First-principles data

Within r²SCAN, In₅AlP₄Sb₂ (Pmm2, orthorhombic) is found to have an electron effective mass of 0.07 m_e.

K3NaNb4O12 (Im-3m) was studied in HSE, where its electron effective mass equals 0.40 m_e.

Within MS-B86bl, Pb₃MgS₄ (P4/mmm, tetragonal) is found to have an electron effective mass of 0.17 m_e.

AgCdPS₄ (I4̄, tetragonal) was studied in GGA-PBEsol, where its electron effective mass equals 0.27 m_e.

Within HSE, MgTl₂SiTeSe₃ (Cm, monoclinic) is found to have an electron effective mass of 0.31 m_e.

Within GLLB-SC, hexagonal LiO (uniaxial strain ∥ [11̄00]: -0.75%) is found to have an electron effective mass of 0.99 m_e.

Within r²SCAN, YCuTe2 (P-3m1) is found to have an electron effective mass of 0.41 m_e.

Within GGA-PBEsol, AgGaSO (P1, triclinic) (P1 site ordering, fraction of unlike pairs = 60%) is found to have an electron effective mass of 0.16 m_e.

Within r²SCAN, half-Heusler TiPtGe (F-43m) (+2.4% biaxial strain in the (110) plane, other dimensions held) (remark: doubtful) is found to have an electron effective mass of 0.58 m_e.

NaAu₃HfTe₄ (P4̄3m, cubic) was studied in GGA-PBEsol, where its electron effective mass equals 0.12 m_e.

Within AK13, YSiTe₃ (P3̄1m, trigonal) is found to have an electron effective mass of 0.56 m_e.

Within vdW-DF-cx, orthorhombic CdP₂ (P = 4 GPa) is found to have an electron effective mass of 0.48 m_e.

MgCd₂Te₃ (C2, monoclinic) (+1.5% [100]/[010] shear strain) was studied in optB88-vdW, where its electron effective mass equals 0.08 m_e.

Within optB88-vdW, Rb₃NaAg₂Bi₂ (Pm, monoclinic) is found to have an electron effective mass of 0.15 m_e.

Within GGA-PBEsol, Cu2CdSiTe4 (Ama2) (+4.5% shear strain between [100] and [010]) (remark: doubtful: the gap is so narrow that the bands may be inverted) is found to have an electron effective mass of 0.07 m_e.

LiCaBN₂ (I4̄m2, tetragonal) was studied in DFT-LDA, where its electron effective mass equals 0.53 m_e.